Computed values

We ran PBE+D3(BJ) on trigonal ordered Hf0.5Ti0.5SeTe in P3m1 (-1.5% biaxial (0001) strain at constant perpendicular cell length) and found that its density of states within about 0.2 eV of the Fermi level is 0.366 states/eV per atom, its energy relative to the unstrained cell is 4.606 meV/atom and its mean in-plane stress, positive in tension is -1.814 GPa.

We ran GGA-PBEsol on rhombohedral HfO6Sc2Sr in R32 and found that its hole mass (harmonic mean over directions) is 0.814 m_e.

When rhombohedral AgBrINa in R3m is calculated with rSCAN, the volume is 28.3 Å³/atom.

We ran LAK on monoclinic In2Ni3Sb2 in C2/m (+3% biaxial (001) strain at constant perpendicular cell length) and found that its density of states within about 0.2 eV of the Fermi level is 0.371 states/eV per atom.

When orthorhombic ordered ScGa0.5Al0.5 in Cmmm ((100) biaxial strain, ε = +1.6%) is calculated with GGA-PBE, the lattice constant a is 6.185 Å, the lattice constant b is 7.890 Å, the lattice constant c is 3.195 Å, the density is 3.975 g/cm³, the mean distance to the nearest neighbour is 2.972 Å and the shortest distance from Ga to its first shell of neighbours is 2.972 Å.

When monoclinic Co3Ni3Pt2 in Pm is calculated with GGA-PBEsol, the volume is 11.9 Å³/atom.

We ran GGA-PBE on tetragonal BaI2O2Zr in P4mm (remark: doubtful: it includes the strain energy of another functional's geometry) and found that its formation energy is -2.33 eV/atom.

We ran GGA-PBE on trigonal ordered Cd0.5Hg0.5Te in P3m1 ([11-20]–[1-100] shear strain: +1.8%) and found that its energy relative to the unstrained cell is 0.365 meV/atom and its shear stress is 0.199 GPa.